ωB97M-V/C-PCM//B3LYP-D4 gives aqueous acid attack by H3O⁺ on cluster-modeled SiGe (Si(GeH3)3-OH) with hydrolytic Si-O bond rupture (with 3 extra explicit water molecules and 1 M etchant, via an associative route) (remark: this method missed its lab check; in ωB97M-V/SMD it lies below a neighboring minimum, so is no barrier from that side; probably too high, as the hydronium must stay beside the bond) a relative Gibbs energy of TS1 (Si-O bond forming and H transfer, 25 °C, separated reactants taken as zero) of 73.1 kJ/mol and a ΔG(TS2, Si–O cleavage + H transfer) vs. separated reactants at 25 °C of 70.8 kJ/mol.